First-principles data

rubidium plutonium chloride Rb3PuCl7 in Cm by r²SCAN+rVV10 -> electron density of states mass 17 m_e, effective density of conduction states at 300 K 1.7e+21 per cm³, distance to the next conduction band of its spin 0.08 eV, distance to the conduction bottom of the other spin 1.06 eV, hole mass 3.8 m_e, hole density of states mass 6.0 m_e
cerium thorium silicide Ce2ThSi6 in P6/mmm by DFT (r2SCAN) -> resistivity times mean free path along worst axis 28.6 ×10⁻¹⁶ Ω m²
strontium nickel antimonide Sr3Ni4Sb4 in I-43m by DFT (r2SCAN) -> field gradient Vzz (Sr) -10.5 ×10²¹ V/m², field gradient's asymmetry (Sr) 0.00, quadrupole coupling size (Sr) 77.8 MHz, highest NQR line (Sr) 13.0 MHz, field gradient Vzz (Ni) 3.43 ×10²¹ V/m², field gradient's asymmetry (Ni) 0.00
Pd-Cu-Au compound PdCuAu6 in P4/mmm by DFT (r2SCAN) -> mean interband ε2 from 800 to 2500 nm 12
C9H7Cl2NO in P-1 by r²SCAN+rVV10 shifted to the HSE06 gap -> refractive index at long wavelengths 1.91, electronic permittivity 3.66, refractive index at 589 nm 2.02, birefringence at long wavelengths 0.514, birefringence at 589 nm 0.616, Abbe number 8.5
sodium lithium gallium arsenide Na2LiGaAs2 in Cmce by DFT (r2SCAN) -> field gradient Vzz (Li) 0.015 ×10²¹ V/m², field gradient's asymmetry (Li) 0.09, quadrupole coupling size (Li) 0.014 MHz, highest NQR line (Li) 0.007 MHz, field gradient Vzz (Ga) 0.60 ×10²¹ V/m², field gradient's asymmetry (Ga) 0.49
BaAl(PO4)2 in P-3m1 by DFT (r2SCAN) (remark: metallic, and in good metals electrons carry most of the heat) -> bulk over shear modulus 1.84, longitudinal sound speed 6.31 km/s, transverse sound speed 3.54 km/s, mean sound speed 3.94 km/s, Debye temperature 493 K, minimum lattice thermal conductivity 1.3 W/(m K)
Ti2IrPdCu2Al2 in P-4m2 by DFT (r2SCAN) -> elastic constant (C11) 286 GPa, elastic constant (C12) 83.3 GPa, elastic constant (C13) 162 GPa, elastic constant (C33) 202 GPa, elastic constant (C44) 92.9 GPa, elastic constant (C66) 20.0 GPa